Simulation summary

Au₄Bi₂In₃Sb₃ [Cm]
functional: r2SCAN
DOS near EF (about ±0.4 eV): 0.346 states/eV per atom

SrCaAuN [P21/m], Ba substituting for Ca, 1 in 8
functional: r2SCAN+rVV10
ΔE_sub: 1.13 eV

AsNiSc₂, slab model of the (010) surface, about 9 Å thick (on the ordered crystal's own axes), with Au for the outermost Ni
functional: HSE06
calculated E_gap: 0.00 eV

AgAl₂Cu₂In₂ [Amm2]
functional: PET-OMat-S (machine-learned potential)
highest Gamma-point phonon wavenumber of the calculated cell: 246.7 cm-1

CaLaAgSe3 [Cmcm], neutral Ag-on-La antisite, 36-atom cell
functional: HSE06
remark: doubtful: the cell's symmetry or starting geometry may have kept it from a lower structure
calculated largest gap near EF: 1.305 eV
calculated ε(lowest unoccupied) − ε(highest occupied): 0.571 eV

(100) As₂LaNi surface [P4/nmm], 5.9 Å film
functional: BLYP
work function: 3.10 eV

C₃GeSi₄Sn₂ [Cm]
functional: HSE12
calculated E_gap: 0.00 eV

BiFO₂Pb [P2₁/m], neutral point defect V_O (next to 3 Bi and 1 Pb), 30-atom cell, from the pure elements
functional: r2SCAN
defect formation energy: 3.84 eV

Pt₅SbSr [P-1], neutral point defect Pt_Sb, 42-atom cell
functional: WC
DOS near EF (about ±0.4 eV): 0.753 states/eV per atom

(100) Ir₃Rh surface [I4/mmm], 9.5 Å film
functional: r2SCAN
DOS near EF (about ±0.2 eV): 1.088 states/eV per atom

(11-20) ordered Ta₀.₅Nb₀.₅C surface [R3m], 6.2 Å film
functional: N12
DOS near EF (about ±0.2 eV): 0.409 states/eV per atom

Ba₂Ga₃Pt₄Sn [P-4m2]
functional: PBEsol
DOS near EF (about ±0.4 eV): 0.494 states/eV per atom

ZrVSi2O7 [C2]
functional: revTPSS
maximum spin magnetic moment on a single atom: 2.569 Bohr magnetons

AlHf₂Nb [Cmcm]
functional: SOGGA11
DOS near EF (about ±0.4 eV): 0.935 states/eV per atom

FeNiPt₂ [P4/mmm], point defect In_Fe, 1 in 8
functional: r2SCAN
DOS near EF (about ±0.4 eV): 0.580 states/eV per atom
DOS spin polarization near EF: -54.13 %
total spin moment per cell: 37.23 Bohr magnetons
maximum spin magnetic moment on a single atom: 3.517 Bohr magnetons

Sr5CaZn6 [C2/m], La substituting for Sr (site 3 of 3), 1 in 15
functional: WC
remark: doubtful: it includes the strain energy of another functional's geometry
ΔE_sub: -0.47 eV